DFT results

1. W3MoCr2 (space group P4/mmm), (110) surface, 8.6 Å film: DFT-PBEsol density of states within about 0.2 eV of the Fermi level 0.911 states/eV per atom
2. LaZnSi (space group P63/mmc): DFT (LDA) density of states within about 0.2 eV of the Fermi level 0.732 states/eV per atom
3. Au2Ag3, (100) film, about 10 Å thick, with Cd for the outermost Ag: DFT-r2SCAN (remark: doubtful) density of states within about 0.2 eV of the Fermi level 0.296 states/eV per atom
4. BaCuGa2 (001) surface (space group Cmcm), 14.2 Å film: DFT-r2SCAN (remark: doubtful) density of states within about 0.2 eV of the Fermi level 0.432 states/eV per atom
5. AsTe2, (0001) film, about 11 Å thick: DFT-r2SCAN density of states within about 0.2 eV of the Fermi level 0.978 states/eV per atom
6. Y2ZnIn, (110) film, about 10 Å thick, with Sn for the outermost In: DFT (LDA) density of states within about 0.2 eV of the Fermi level 0.664 states/eV per atom
7. YNi2B2C (space group I4/mmm), (100) surface, 7.0 Å film: DFT-PBEsol density of states within about 0.2 eV of the Fermi level 0.486 states/eV per atom
8. CoPdNi2 (110) surface (space group P4/mmm), 9.1 Å film: HSE12s (remark: doubtful: the cells may be in different spin or electronic states, so their differences needn't come from the stated change) density of states within about 0.2 eV of the Fermi level 0.200 states/eV per atom, spin polarisation near the Fermi level -18.73 %, largest spin moment on one atom 2.433 μB